Within rev-vdW-DF2, MoBr<sub>3</sub> [P6<sub>3</sub>/mcm] (remark: not checked against measurements; has imaginary modes; open d shells are described poorly without a U) is found to have a formation energy (from solid Mo and Br₂ gas) of -0.8 eV atom⁻¹.

Within rev-vdW-DF2//r²SCAN+rVV10, AlCl3 adsorbate on the clean (110) face of rutile-structured SnO2 (non-dissociative adsorption, θ = 0.78 nm⁻²) (remark: not checked against measurements; partly dissociated, with a bond stretched by over 18%; depends on the slab's thickness; counts from the monomer, though the vapour can be largely dimers) is found to have an adsorption energy, defined as E(adsorbate/surface) − E(surface) − E(free adsorbate) of -2.95 eV.

Within PBE0-D3(BJ)//ωB97X-D3(BJ), gaseous Fe(CO)3(OH2) (name: aquatricarbonyliron) (remark: not checked against measurements) is found to have a vertical ionisation energy (VIE) of 7.22 eV and an EA_v of 0.54 eV.

Within r²SCAN, an O atom (bonded to 3 Ga; 3.58 Å from the defect) at interstitial H (charge -1; as a hydroxyl; nearest metals Zn at 2.5 Å, Ga at 2.5 Å, Ga at 2.6 Å, Ga at 2.8 Å and Ga at 3.2 Å) in amorphous 2:3:1 indium-gallium-zinc oxide (remark: such values missed their lab check; a learned potential made the glass; metals trap two of the electrons, and in HSE06 such forms are almost never as stable as charge +1) is found to have a ¹⁷O NMR quadrupolar coupling parameter C_Q of 5.40 MHz and an electric field gradient asymmetry parameter of 0.35.

Within scalar-relativistic LDA, the selenium–rubidium neutral-atom pair in isolation (zero of energy at infinitely separated atoms, lowest electronic state obtained) (remark: not checked against measurements) is found to have an interatomic potential at 2.2 Å of -0.952 eV and an interatomic potential at 2.4 Å of -2.064 eV.

gaseous Cu(nacnac)(NH3) (name: ammine(N,N'-dimethyl-2,4-pentanediiminato)copper) was studied in ωB97M-V without VV10//ωB97X-D3(BJ) (remark: not checked against measurements), where its rotationally averaged electronic polarisability in the static limit equals 22.0 Å3.

Within r²SCAN + T-matrix, B<sub>N</sub> in β-Si<sub>3</sub>N<sub>4</sub> (N site at Wyckoff position 2c (3-fold axis), charge state 0, relaxed geometry with off-site B) (remark: not checked against measurements; this method makes the pure crystal's conductivity far too high) is found to have a resonance frequency for phonon scattering of 5.5 THz.

Within ωB97M-V//ωB97X-D3(BJ), the gas-phase dissociation GeCl3(OMe)⁺ → GeCl3 + OCH3⁺ (rearranged) (remark: not checked against measurements) is found to have an energy of dissociation at 0 K of 0.49 eV.

Cobalt atoms randomly occupying aluminum lattice sites in CoAl [Pm-3m] (24% of Al sites or 11.8 defects per 100 total sites, initial magnetic moments parallel, no phonons, isotropic average) was studied in LDA + Kubo-Greenwood on PBEsol geometries (remark: not checked against measurements; functionals differ widely on it), where its spin-up residual resistivity (spin parallel to the initial moments) equals 130 μΩ·cm and its spin-down residual resistivity (spin antiparallel to the initial moments) equals 570 μΩ·cm.

Within r²SCAN+rVV10, a cluster of 6 Au atoms on the bare ZrN(100) surface (putative global minimum, unreacted with the surface) (remark: this method missed its lab check; a larger cell may hold a lower, longer shape; the program warned about an electronic state) is found to have an E_(N−1) + E<sub>1</sub> − E<sub>N</sub> (adsorbed clusters and isolated adatom) of 0.17 eV.

the gas-phase dissociation Si(OMe)2(OtBu) → Si(OMe)(OtBu) + OCH3 was studied in PBE0-D3(BJ)//ωB97X-D3(BJ) (remark: not checked against measurements), where its BDE at 0 K equals 2.80 eV.

the decomposition of the HI adsorbate to H and I adatoms on aluminum-terminated theta-CuAl<sub>2</sub>(001) was studied in optB88-vdW//rev-vdW-DF2 (remark: not checked against measurements), where its ΔE<sub>r</sub> (each adsorbed species calculated separately) equals -1.53 eV.

Within HSE06 (relaxed in HSE06), O_i in a-InGaZnO<sub>4</sub> (quench rate 3 K/ps) (peroxide-type site, coordination in charge state 0: O_a (Ga 2.02 Å, In 2.22 Å), O_b (In 2.16 Å, In 2.24 Å)) (remark: a learned potential made the glass; not checked against measurements, and a related check on crystals missed; one site in one model) is found to have an E<sub>CBM</sub> - E(−1/0) of 0.79 eV, an E<sub>CBM</sub> - E(−2/−1) of 1.31 eV, an E(−2/0) - E<sub>VBM</sub> of 1.73 eV, an acceptor ionization energy (−1/0) of 1.99 eV and an E(−2/−1) - E<sub>VBM</sub> of 1.47 eV.

Within r²SCAN+rVV10, SiMe3Cl adsorbed on fluorinated bixbyite Y2O3(111), with 3.1 bridging F per nm² (molecularly adsorbed at 0.52 per nm²) (remark: not checked against measurements; at best metastable, as a reacted form is lower in r2SCAN+rVV10) is found to have an adsorption energy, defined as E(adsorbate/surface) − E(surface) − E(free adsorbate) of -0.92 eV.

C on S's site in free-standing monolayer GeS (puckered) was studied in HSE06 (remark: not checked against measurements), where its formation energy when neutral (from graphite and α-S) equals 4.09 eV.

Within harmonic transition-state theory on optB88-vdW//rev-vdW-DF2, the reaction SiCl* → Cl* + Si* on Si/Ti-terminated Ti5Si3(0001) (remark: the same calculation in rev-vdW-DF2 missed its lab check on barriers; the program warned about an electronic state; the barrier may be too low, as DFT didn't follow the whole path) is found to have a log10 k<sub>fwd</sub> (s⁻¹) at 200 °C of 12.1, a log10 k<sub>fwd</sub> (s⁻¹) at 300 °C of 12.2, a log10 k<sub>fwd</sub> (s⁻¹) at 400 °C of 12.2 and a log10(k<sub>rev</sub>/s⁻¹) at 300 °C, per site at unit coverages of 0.3.

Within r²SCAN+rVV10, a vacuum-separated Hf<sub>0.5</sub>Zr<sub>0.5</sub>O<sub>2</sub> (010) slab containing 6 cation layers and constructed from the monoclinic structure (space group P21/c) (clean slab, biaxial strain ε = +1.5%, Hf planes alternating with Zr planes) (remark: not checked against measurements) is found to have a surface energy σ (mean of both faces, relative to the equally strained crystal) of 1.8 J m⁻², an energy relative to the unstrained bulk monoclinic (P21/c) phase of 510.0 meV per cation, an energy of the equally strained parent crystal relative to the unstrained bulk monoclinic (P21/c) phase of 10.8 meV per cation and a vacuum-level difference ΔE<sub>vac</sub> between the two sides (absolute value) of 0.01 eV.

Within PBE0-D3(BJ)//ωB97X-D3(BJ), the gas-phase dissociation Mo(CO)3(PMe3) → Mo(CO)2(PMe3) + CO (remark: not checked against measurements) is found to have a BDE at 0 K of 2.04 eV.

As<sub>Ga</sub> in beta-Ga<sub>2</sub>O<sub>3</sub> (energetically preferred configuration in each charge state) was studied in HSE06 (remark: its two charges lie on unlike sites or axes; not checked against measurements), where its E(0/+2) - E<sub>VBM</sub> equals 3.13 eV, its pressure derivative of the (+2/0) level position above the valence-band maximum equals 24 meV/GPa and its ∂(E<sub>CBM</sub> − ε(+2/0))/∂P equals 22 meV/GPa.

Within CCSD(T)//ωB97X-D3(BJ), the gas-phase dissociative electron attachment e⁻ + InH(NMe2) → InH + NMe2⁻ (remark: not checked against measurements) is found to have a thermochemical threshold at 0 K of 0.59 eV.

Within r²SCAN, slip on (01-10) with slip vector [0001] in WC [P-6m2] is found to have a Burgers vector magnitude of the slip of 2.836 Å.

Within harmonic transition-state theory on rev-vdW-DF2, SiH<sub>3</sub>OC(CH<sub>3</sub>)(CHC(CH<sub>3</sub>)(O))* → acac* + SiH<sub>3</sub>* on Ru(10-15) (acac: acetylacetonate) (remark: this method missed its lab check on barriers; it probably has a faster way to split; only an estimate, as no saddle converged; a reactant or product has no intact minimum) is found to have a log10(k<sub>rev</sub>/s⁻¹) at 300 °C, per site at unit coverages of -10.4.

Within HSE06 band edges on the r²SCAN+rVV10 line-up, a wurtzite Al<sub>0.67</sub>Sc<sub>0.33</sub>N(0001) film sandwiched between Ti-terminated TiN(111) electrodes under short-circuit conditions (monodomain ordered-alloy ferroelectric (zigzag minority-cation chains) 10 cation layers thick, B1 TiN constrained to its in-plane lattice, abrupt interfaces) (remark: this method missed its lab check; the electrode is strained by up to 5.6%) is found to have an E<sub>C</sub> − E<sub>F</sub> at the interface that the polarisation points away from of 1.04 eV, an E<sub>C</sub> − E<sub>F</sub> at the interface that the polarisation points towards of 2.13 eV, a depth of the valence-band maximum below the electrode Fermi level (P away from the interface) of 3.25 eV and a Φ<sub>p</sub> (P pointing toward the interface) of 2.16 eV.

Within B2GP-PLYP-D3(BJ)//ωB97X-D3(BJ), the gas-phase ion-pair formation e⁻ + AuMe(N2) → AuMe⁻ + N2⁺ + e⁻ (remark: not checked against measurements) is found to have a thermochemical threshold at 0 K of 15.65 eV.

MeOH adsorbed on aminated monoclinic HfO2(001), with 3.8 bridging NH2 and 3.8 bridging OH per nm² (molecularly adsorbed at 0.95 per nm²) was studied in ωB97M-V//r²SCAN+rVV10 (remark: not checked against measurements; the surface is metastable, as it has a lower form), where its adsorption energy, defined as E(adsorbate/surface) − E(surface) − E(free adsorbate) equals -1.05 eV.

the gas-phase reaction SbCl3(NH3) → SbCl3 + NH3 was studied in ωB97M(2)//PBE0-D3(BJ) (remark: not checked against measurements), where its bond-breaking enthalpy at 298 K equals 38.5 kJ mol⁻¹.

Within HSE06 on r²SCAN geometries, an H atom (of a hydroxyl; nearest O at 0.987 and 1.69 Å; its O has In at 2.12 Å (which has 6 O), In at 2.27 Å (4 O), In at 2.48 Å (6 O)) at interstitial H (charge -1; as a hydroxyl; nearest metals In at 2.3 Å, Zn at 2.4 Å, In at 2.5 Å, Zn at 2.5 Å and In at 2.7 Å) in amorphous 4:1:1 indium-gallium-zinc oxide (remark: such values missed their lab check, which had only other elements; a learned potential made the glass; it may ionize in a larger cell; metals trap two of the electrons, and in HSE06 such forms are almost never as stable as charge +1) is found to have a quadrupolar coupling C_Q(²H) of 0.222 MHz and an electric field gradient asymmetry parameter of 0.08.

the second transition state in the aqueous cleavage of the Si-H bond of Si(OH)F2-H by HF (3 further explicit waters, etchant at 1 mol/L, associative path; at this point: Si-H breaks and 2 H transfers) was studied in B3LYP-D4/C-PCM, where its d(Si–H) for the bond to the leaving group equals 1.717 Å and its absolute value of the imaginary frequency equals 647 1/cm.

Within PBEsol, diffusion of the Si self-interstitial along the (101) twin boundary in C54 TiSi2 (with a the shortest axis and c the longest) (remark: not checked against measurements) is found to have a ΔE<sub>m</sub> ([010]) of 0.39 eV.

Within r²SCAN + one-dimensional multiphonon theory with HSE06 coupling, Te on O's site in monoclinic ZrO2 [P21/c] (on the O site with 4 Zr neighbours at a mean 2.21 Å, net spin 1 μB at charge +3 and 0 μB at charge +2, in a metastable form at charge +2) (remark: it has rearranged away from the named sites; one charge is never the lowest (negative U); the host also self-traps holes; the repulsion is overstated; such values missed their lab check badly, and real capture can be far faster) is found to have a σ<sub>p</sub> (direct multiphonon, 300 K, q = +2) of 1.6e-22 cm².

polar orthorhombic (Pca21) Hf0.5Zr0.5O2 with Al on 3.12% of the cation sites, Ga on 3.12% of the cation sites and compensating vacancies on 1.56% of the O sites (stress-free, one quasi-random Hf15Zr15AlGaO63 cell, lowest unconstrained path found for polarization reversal in 32 formula units) was studied in r²SCAN+rVV10, where its saddle-point volume per cation site equals 33.42 Å3 and its calculated band gap (at the transition state) equals 4.0 eV.

Within LAK + Boltzmann transport with a constant relaxation time, half-Heusler MgCuSb [F-43m] (r2SCAN structure) (remark: the same calculation in r2SCAN missed its lab check on Hall coefficients for a constant mean free path) is found to have a weak-field ordinary Hall coefficient at 295 K of 9.47 ×10⁻¹⁰ m³/C.